compound, symmetry, theory, ferromagnetic stabilization energy relative to the lowest competing magnetic order [meV per magnetic atom]
tetragonal spinel Mn2ZnO4, -, r²SCAN+U, -44
WCrO3F3, P1, r²SCAN+U, -6
Li2IrO4, P2/c, DFT-r2SCAN, -240
V3MgO4, R3m, r²SCAN+U, -426